First-principles data

formula	symmetry	experiment	method	result
LuNiSn$_{4}$	Cmmm, #65	-	r2SCAN	total magnetic moment per atom 0.00 μ_B/atom
CdS	P6$_{3}$/mmc, #194	CdS (wurtzite, zincblende): electron mass 0.21 m_e (300 K)	r2SCAN	electron band mass 0.26 m_0
cubic perovskite PbGeO$_{3}$	-	PbGeO3 (phase not stated): optical gap 3.94 eV (powder, nanostructure, flower-like microstructures of nanorods 100-300 nm wide, optical absorption edge)	PBE	calculated bandgap energy 0.00 eV
Nb$_{4}$MoSb$_{4}$	I4/m, #87	-	r²SCAN, from the Fermi surface	average plasma frequency 2.38 eV